Computed values

## Ge2CdBi2 (I4/mmm), on the lattice of Sn2CdBi2
hybrid DFT (HSE06) results
calculated band gap: 0.0 eV

## GaAl4N5 (I-4)
GW (G₀W₀@r²SCAN) results
calculated band gap: 4.8 eV

## PbSn2Be2Te5 (I4mm)
evGW0@r²SCAN results
remark: doubtful: the gap is so narrow that the bands may be crossed or inverted
calculated band gap: 0.1 eV

## Li2PbF6 (P-31m)
r²SCAN0 results
calculated band gap: 6.4 eV

## CdSbI (P21/m)
DFT (LDA) results
calculated band gap: 0.0 eV

## BaNbS3 (Pm-3m)
HSE12s results
calculated band gap: 0.0 eV

## HfSnPtSe6 (R3), at 4 GPa
HSE12 results
calculated band gap: 1.1 eV

## NbMo2CrN2 (P4mm), +1% biaxial strain in the (001) plane
hybrid DFT (HSE06) results
remark: doubtful
calculated band gap: 0.0 eV